Simulation summary

With r²SCAN+rVV10, we obtain for a surface Si atom (bonded to 3 Co and 3 Si, and to C of the adsorbate; level with the adsorbate-free surface's top heavy atom) beside reacted GaEt3 (split into C4H10Ga (on Co and Si) and C2H5 (on Si)) on CoSi2(111) without adsorbates, its outer trilayer consisting of one Co plane between two Si planes (coverage = 0.91/nm2) (remark: other products may be lower) a shortest Si–Co bond length of 2.32 Å, a largest bond length d(Si–Co) of 2.34 Å, a length of the shortest silicon–silicon bond of 2.59 Å, a longest Si-Si bond distance of 2.60 Å and a Si–C bond length to the adsorbate of 1.91 Å.